We ran r²SCAN+D4 on monoclinic B2TeO6 (P21/c, #14) and found that its modulus of rigidity is 49 GPa and its Young's modulus E is 116 GPa.